DFT results

Compound	Case	Method	Remark	Result
the reaction Mo(C6H6)2* → Mo(C6H6)* + C6H6* on Mo(321) precovered with 6.6 CO per nm²	1.67 nm² cell	harmonic transition-state theory on RPBE//rev-vdW-DF2	a bond is so stretched that an adsorbate may be little more than its pieces; the saddle has no imaginary mode on a rigid slab; a lower path may have been missed; may be too fast, as any rise to the separated fragments isn't counted; the reactant is unbound in this method, so this means little	log10 of the forward rate constant in s⁻¹ at 200 °C 4.5; log10 of the forward rate constant in s⁻¹ at 300 °C 6.0; log10 of the forward rate constant in s⁻¹ at 400 °C 7.0
aluminum nitride	Hf-vacancy pair (Hf(Al)–Vac(N)), charge 0, spin 1, about Cs symmetry, nucleus: N with 4 Al at 1.90 to 1.93 Å and 1 Hf at 2.90 Å, 2.9 Å from the atom with the most spin	r2SCAN on HSE06 geometries	-	quadrupolar coupling constant CQ for nitrogen-14 0.61 MHz; Voronoi spin population of the atom 0.063 electrons
hexagonal boron nitride	C-vacancy pair (C(B)–Vac(N)), experimental lattice parameters, charge state +1, Cs symmetry	DFT-PBEsol	-	⟨d(C–N)⟩ over 2 N neighbors of the defect C 1.339 Å
In-Ga-Zn oxide (amorphous, 4:2:3 metal atomic ratio)	Zn atom (bonded to 4 O; 3.77 Å from the defect) at an O vacancy holding one H (charge -1; as H on metal; the missing O was bonded to 1 In, 1 Ga and 2 Zn; nearest metals Ga at 1.7 Å, Zn at 1.9 Å, Zn at 1.9 Å, In at 2.6 Å and Ga at 3.2 Å)	DFT-r2SCAN	such values missed their lab check; a learned potential made the glass; metals trap two of the electrons, and in HSE06 such forms are almost never as stable as charge +1	electric quadrupole interaction constant C_Q(⁶⁷Zn) -19.1 MHz; EFG tensor asymmetry 0.24